Compound  Space group  Functional  Unscreened plasma energy of free electrons [eV]  Least unscreened plasma energy over polarisations [eV]  Sunlight absorbed by an opaque piece [%]  Daylight through a 10 nm film [%]  Width of hyperbolic range [eV]  Mean interband ε2 from 800 to 2500 nm
InPd₉Hf₂  No. 123  r2SCAN  3.13  2.83  44  11  0.00  18